Computed values

r2SCAN+rVV10 predicts that BiAgO2 (P21/m) has a C44 of 24.1 GPa, a C55 of 19.1 GPa, a C66 of 13.5 GPa, a C15 of 16.8 GPa, a C25 of -5.3 GPa and a C35 of -14.5 GPa.
r2SCAN meta-GGA predicts that Ga3Ni12Mg (P4/mmm) has a Vzz(Mg) of 0.15 ×10²¹ V/m², a Mg quadrupolar asymmetry parameter ηQ of 0.00, an abs(CQ) for Mg of 0.715 MHz and a highest NQR transition frequency for Mg of 0.214 MHz.
r2SCAN meta-GGA predicts that Sc2HfAlN (P4/mmm) has a mean atoms-in-molecules (AIM) charge on Sc of 1.43 e, a mean atoms-in-molecules (AIM) charge on Hf of 1.04 e, a mean atoms-in-molecules (AIM) charge on Al of -1.82 e and a mean atoms-in-molecules (AIM) charge on N of -2.08 e.
r2SCAN meta-GGA gives In4Ag3Sr2Ge (P-4m2) a first-neighbor distance r(Ag–In) of 2.72 Å, a first-neighbor distance r(In–Ge) of 2.80 Å and a first-neighbor distance r(Sr–Ag) of 3.52 Å.
r2SCAN shifted to the HSE06 gap predicts that PIO4 (C2/c) has a b-axis refractive index at 589 nm of 1.70, a principal refractive index at 589 nm (axis inclined 43° to c) of 2.12 and a 589 nm refractive index along an indicatrix axis inclined at 41° to a of 2.18.
r2SCAN meta-GGA predicts that AlZrAu2 (Fm-3m) has a CIELAB lightness of 79, a redness (a*) of 1, a CIELAB b* of 4 and a metric chroma C*ab of 4.
r2SCAN meta-GGA predicts that Pd3RhTi4 (P4/mmm) has a formation energy of -0.60 eV/atom.
r2SCAN meta-GGA gives CaAgSn3 (Cm) a mean atoms-in-molecules (AIM) charge on Ca of 1.43 e, a mean atoms-in-molecules (AIM) charge on Ag of -0.56 e and a mean atoms-in-molecules (AIM) charge on Sn of -0.29 e.
r2SCAN meta-GGA gives Pt5Fe3 (Ibam) a product of resistivity and electron mean free path along the least favourable axis of 18.8 ×10⁻¹⁶ Ω m² and a current spin polarisation P of 62 %.
r2SCAN meta-GGA gives Ca2IrPd3Sn4 (P-4m2) a first-neighbor distance r(Pd–Sn) of 2.61 Å, a first-neighbor distance r(Ir–Sn) of 2.64 Å and a first-neighbor distance r(Ca–Pd) of 3.36 Å.
r2SCAN meta-GGA predicts that CuSrO2 (Cmcm) has a hole eff. mass (c direction) of 0.32 m₀, a b-axis hole effective mass of 6.2 m₀ and an a-axis hole effective mass of 47 m₀.
HSE06 hybrid DFT gives MoO5P (P4/n) a max abs(m) in Mo atomic spheres of 0.42 μ_B.
r2SCAN meta-GGA predicts that In2Mg2Ca2Ba (R-3m) has a volume per atom of 33.2 A^3/atom.
r2SCAN meta-GGA predicts that BaZn3In2O7 (P63mc) has a volume per atom of 13.9 A^3/atom.
r2SCAN+rVV10 predicts that ScLiK2Cl6 (P21/c) has an electron m* at 6° relative to the a–b plane normal of 5.8 m₀, a b-axis electron effective mass of 7.5 m₀ and an electron effective mass at 6° from the a axis of 10 m₀.
r2SCAN shifted to the HSE06 gap predicts that La5Ta2O12 (C2/m) has a calculated absorption onset relative to the band gap of 0.02 eV, a lowest photon energy with direct absorption coefficient α_dir ≥ 10 μm⁻¹ of 1.69 eV, an optical absorption coefficient for vertical transitions at a wavelength of 589 nm of 0.11 per μm and an ideal solar cell efficiency η (thickness L = 0.5 μm, direct absorption) of 14.4 %.